Calculated properties

| Crystal | System | Theory | Remark | Result |
|---|---|---|---|---|
| neutral Ta atom interacting with a neutral Ir atom in vacuum | screened-to-unscreened ratio of the internuclear potential, for the lowest state found | scalar-relativistic r2SCAN | not checked against measurements; lacks spin-orbit coupling, which matters here | screening function at an interatomic distance of 1.1 Å 0.00224; screening function at an interatomic distance of 1.2 Å 0.00146; screening function at an interatomic distance of 1.3 Å 0.000922; screening function at an interatomic distance of 1.4 Å 0.000552; screening function at an interatomic distance of 1.5 Å 0.000299; screening function at an interatomic distance of 1.6 Å 0.000127 |
| neutral Rb atom interacting with a neutral Tl atom in vacuum | screened-to-unscreened ratio of the internuclear potential, for the lowest state found | scalar-relativistic r2SCAN | not checked against measurements | screening function at an interatomic distance of 0.35 Å 0.0827; screening function at an interatomic distance of 0.4 Å 0.0653; screening function at an interatomic distance of 0.45 Å 0.0517; screening function at an interatomic distance of 0.5 Å 0.0409; screening function at an interatomic distance of 0.6 Å 0.0267; screening function at an interatomic distance of 0.7 Å 0.0183 |